## amorphous InGaZnO4, O atom (bonded to 1 In, 1 Ga and 2 Zn at 1.89 to 2.15 Å), melt-quench model no. 6, without defects
r2SCAN meta-GGA results
remark: such values missed their lab check; a learned potential made the glass
NQCC C_Q for ¹⁷O: 3.64 MHz
ηQ: 0.25